{"compound": "CdIrF6", "space_group": "R-3, rhombohedral", "method": "SevenNet-0 (machine-learned potential)", "remark": "without LO-TO splitting", "highest-frequency Γ mode without LO–TO splitting [cm⁻¹]": 567}
{"compound": "SnZrO3", "space_group": "Amm2, orthorhombic", "system": "+1% biaxial strain parallel to (010)", "method": "HSE06 hybrid DFT", "atomic volume [Å^3/atom]": 15}
{"compound": "Ni2Ag2In5Bi", "space_group": "P3m1, trigonal", "method": "DFT-LDA", "electronic density of states near the Fermi level (within about 0.2 eV) [states/eV per atom]": 0.479}
{"compound": "Mn2Ni3Au3", "space_group": "Pmmm, orthorhombic", "method": "DFT-LDA", "electronic density of states near the Fermi level (within about 0.2 eV) [states/eV per atom]": 0.264, "largest local magnetic moment (spin contribution) [μB]": 3.563}
{"compound": "PdS5", "space_group": "C2/m", "method": "DFT (PBEsol)", "Debye temperature derived from elastic moduli [K]": 285.9}
{"compound": "zirconium tin carbide", "space_group": "P6_3/mmc, hexagonal", "system": "using the Zr2GeC cell parameters", "method": "DFT (PBEsol)", "aggregate Young's modulus Y (VRH) [GPa]": 283.8, "elastic tensor component C11 [GPa]": 316.2, "elastic tensor component C12 [GPa]": 128.0, "elastic tensor component C13 [GPa]": 158.2, "elastic tensor component C33 [GPa]": 366.5, "elastic tensor component C44 [GPa]": 146.6, "experimental value": "unstrained Zr2SnC (211 MAX phase, P63/mmc): Young's modulus 178 GPa"}
{"compound": "La2Ni4P3", "space_group": "I-4m2, tetragonal", "method": "r2SCAN meta-GGA", "ΔEf [eV atom⁻¹]": -1.0}
{"compound": "LiSr2AgP2", "space_group": "P-6m2", "method": "DFT (PBEsol)", "compression modulus [GPa]": 56}
{"compound": "ordered Cd0.5Hg0.5Se0.5Te0.5", "space_group": "Pmm2, orthorhombic", "method": "vdW-DF2", "atomic volume [Å^3/atom]": 36}
{"compound": "Mg2LaAs2", "space_group": "P-3m1, trigonal", "system": "(0001) in-plane biaxial strain of +4.5%, no out-of-plane cell relaxation", "method": "r2SCAN meta-GGA", "mean nearest-neighbor separation [Å]": 2.834, "d_min(La–first shell) [Å]": 3.247, "largest La–ligand distance in the first coordination shell [Å]": 3.247}
{"compound": "Cd2Hg4S3Se3", "space_group": "Cm, monoclinic", "system": "(100) in-plane biaxial strain of -2.4%, no out-of-plane cell relaxation", "method": "r2SCAN meta-GGA", "strain energy [meV/atom]": 12.62, "avg. in-plane stress (+ = tension) [GPa]": -3.085}
{"compound": "NbMo3Se6Te2", "space_group": "P3m1, trigonal", "system": "+0.8% biaxial strain parallel to (0001)", "method": "r2SCAN+D3(BJ)", "atomic volume [Å^3/atom]": 22}